Simulation summary

wolfram (W) in Im-3m, pure shear stress on the (001) plane in the [100] direction by r²SCAN → separation of the neighboring tungsten atoms pulled apart most when sheared to 28% strain 3.107 angstrom